| Formula | Symmetry | Case | Functional | Remark | Result |
|---|---|---|---|---|---|
| La8SeO3 | #8 | - | LDA | - | density of states within about 0.4 eV of the Fermi level 1.097 states/eV per atom |
| PdAuIn2 | #123 | at 10 GPa | MACE-MPA-0 (machine-learned potential) | - | volume 17.7 Å³ per atom |
| AlB2N3 | #156 | -0.5% [11-20] uniaxial strain | PET-OMAD-S (machine-learned potential) | - | volume 7.4 Å³ per atom |
| Ca4As2ClI | R-3m | - | r2SCAN | - | density 3.406 g/cm³; mean distance to the nearest neighbour 2.986 Å; lattice constant a 4.328 Å; lattice constant c 42.60 Å; mean distance from the As site to its 6 nearest neighbours 2.894 Å |
| ScInN2 | #51 | - | RS-DDH | - | computed smallest direct gap 2.080 eV |
| indium monosulfide (InS) | #58 | (100)-plane biaxial strain: -3.6% | PBEsol | - | energy relative to the unstrained cell 11.80 meV/atom; mean in-plane stress, positive in tension -2.263 GPa |
| TaMoPt2 | #47 | - | MACE-MPA-0 (machine-learned potential) | - | bulk modulus 266 GPa |
| CdHg3SSe3 | #6 | - | HISS | - | mean electron effective mass 0.06 electron masses |
| SnSi2O6 | #46 | - | MACE-MPA-0 (machine-learned potential) | - | volume 16.0 Å³ per atom |
| Ag2HgSnSe2S2 | #5 | - | BEEF-vdW | - | energy of mixing from Ag2HgSnS4 and Ag2HgSnSe4 in the I-42m structure 0.732 meV/atom |
| L12 Ni3Pd | #221 | - | LDA | - | density of states within about 0.2 eV of the Fermi level 1.684 states/eV per atom; mean Fermi velocity 2.536 10⁵ m/s; spin polarisation near the Fermi level -71.83 %; shear modulus (Hill average) 100.1 GPa; Young's modulus (Hill average) 263.6 GPa; elastic constant C11 323.6 GPa |
| CsNa2BiBr6 | R3 | -1.2% biaxial strain in the (0001) plane | r2SCAN | - | lowest optical phonon at the zone centre (negative if imaginary) 30.24 cm⁻¹; mean electronic relative permittivity 3.256; long-wavelength refractive index (mean over directions) 1.804; birefringence (extraordinary less ordinary index) -0.015 |
| Cu2In4BiSbTe4 | C222 | - | HSE06 | - | volume 32.5 Å³ per atom |
| V6RhSi | #200 | - | PBEsol | - | density of states within about 0.2 eV of the Fermi level 1.231 states/eV per atom; shear modulus (Hill average) 105.4 GPa; Young's modulus (Hill average) 272.8 GPa; elastic constant C11 383.6 GPa; elastic constant C12 140.6 GPa; elastic constant C44 95.79 GPa |
| Na3VS2Se2 | #42 | - | r2SCAN | - | hole mass (harmonic mean over directions) 0.644 m_e |
| Cd3MgO4 | #47 | - | LDA | - | computed band gap 0.00 eV |
| SnZn3Se2STe | Cm | - | HSE06 | - | volume 25.8 Å³ per atom |
| AlScN2 | #12 | (100)-plane biaxial strain: -1.5% | HSE06 | - | computed band gap 1.79 eV |
| TaMo4 | #87 | (001)-plane biaxial strain: +2.4% | CHGNet 0.3.0 (machine-learned potential) | without LO-TO splitting | highest zone-center phonon frequency 136 cm⁻¹ |
| spinel MgV2O4 | #227 | (001)-plane biaxial strain: +3% | MACE-MPA-0 (machine-learned potential) | not the ground state; without LO-TO splitting | highest zone-center phonon frequency 556 cm⁻¹ |
| O1-nickel dioxide | - | +0.75% [1-100] uniaxial strain | rev-vdW-DF2 | - | computed smallest direct gap 0.935 eV |
| K2H6SiO6 | #148 | - | HSE06 | - | computed band gap 6.96 eV |
| RuCu7 | #225 | - | vdW-DF-cx | - | formation energy 0.16 eV per atom |
| SnHgS2 | #166 | - | r2SCAN | - | volume 26.5 Å³ per atom |